{"formula": "carbon", "sg": "Fd-3m", "case": "Cd substitutional, charge +1, spin 3/2, about Td symmetry, nucleus: C with 3 C at 1.49 Å and 1 Cd at 1.92 Å, with the most spin, mean of 4 alike", "xc": "DD-PBE0 on HSE06 geometries", "¹³C Fermi contact term a [MHz]": 16.3, "dipolar ¹³C hyperfine coupling constant T (A∥ = a_iso + 2T) [MHz]": 17.2, "Voronoi spin population of the atom [electrons]": 0.422}
{"formula": "4H-carborundum", "case": "interstitial Mo atom, 4H polytype, charge +3, spin 3/2, about C3v symmetry, nucleus: C with 4 Si at 1.88 to 2.06 Å and 1 Mo at 2.11 Å, 2.11 Å from the atom with the most spin, mean of 3 alike", "xc": "DD-PBE0 on HSE06 geometries", "remark": "the ground state is unsure", "¹³C Fermi contact term a [MHz]": 1.10, "dipolar ¹³C hyperfine coupling constant T (A∥ = a_iso + 2T) [MHz]": -3.12, "Voronoi spin population of the atom [electrons]": 0.220}